We ran r2SCAN on Ag2Al2Se3S [C2] and found that its pressure coefficient of the highest-frequency mode is 9.8 cm-1/GPa, its −∂ln ν/∂ln V for the topmost phonon mode is 1.29 and its bulk modulus B is 55 GPa.